{"formula": "intermetallic CaPtSn(10-10) surface", "sg": "P-62m", "case": "19.1 Å thick layer", "xc": "r²SCAN", "work function Φ [eV]": 3.04}
{"formula": "intermetallic Ta2Ni3(100) surface", "sg": "P4/nmm", "case": "7.8 Å thick layer", "xc": "r²SCAN", "work function Φ [eV]": 4.15}
{"formula": "intermetallic CaY2Cu(110) surface", "sg": "P4/mmm", "case": "12.4 Å thick layer", "xc": "PBEsol", "work function Φ [eV]": 2.96}
{"formula": "intermetallic Co2NiAl5(100) surface", "sg": "I4mm", "case": "9.9 Å thick layer", "xc": "r²SCAN+rVV10", "work function Φ [eV]": 4.62}
{"formula": "Sc4ZrRu5", "sg": "P4/mmm", "case": "(101) surface, 12.5 Å film", "xc": "HSE06", "work function Φ [eV]": 3.46}
{"formula": "intermetallic VPd(100) surface", "sg": "P4/nmm", "case": "13.8 Å thick layer", "xc": "r²SCAN", "remark": "doubtful: a missing or small moment may come from starting with too little spin, or none", "work function Φ [eV]": 4.15}
{"formula": "La5RuSe4 (lanthanum ruthenium selenide)", "sg": "I4/m", "case": "(110) facet, 13.4 Å thick layer", "xc": "rMS-RPBEl", "work function Φ [eV]": 2.47}
{"formula": "intermetallic CaZn3Al(100) surface", "sg": "I4mm", "case": "10.4 Å thick layer", "xc": "HSE06", "work function Φ [eV]": 3.79}
{"formula": "intermetallic MoIr8(100) surface", "sg": "I4/mmm", "case": "16.3 Å thick layer", "xc": "r²SCAN", "work function Φ [eV]": 4.79}
{"formula": "Sc3GeTe2(001) surface", "sg": "Fddd", "case": "6.0 Å thick layer", "xc": "HISS", "work function Φ [eV]": 3.71}
{"formula": "NbSn3S8 (niobium tin sulfide)", "case": "tantalum substituting for niobium in a sheet, site fraction 1/4", "xc": "rev-vdW-DF2", "work function Φ [eV]": 6.02}
{"formula": "La2RuIr3", "sg": "P63/mmc", "case": "(10-10) surface, 14.1 Å film", "xc": "r²SCAN", "work function Φ [eV]": 2.72}
{"formula": "HfCu2", "sg": "P6/mmm", "case": "(10-11) surface, 6.7 Å film", "xc": "r²SCAN", "work function Φ [eV]": 4.00}
{"formula": "W5As4", "case": "(110) film, about 14 Å thick, with Sb for the outermost As", "xc": "r²SCAN", "work function Φ [eV]": 4.34}
{"formula": "intermetallic WCo3Al2(110) surface", "sg": "P4/mmm", "case": "7.7 Å thick layer", "xc": "optPBE-vdW", "work function Φ [eV]": 4.89}
{"formula": "HfNiSi3 (hafnium nickel silicide)", "sg": "Cmmm", "case": "(100) facet, 5.8 Å thick layer", "xc": "vdW-DF2", "work function Φ [eV]": 4.88}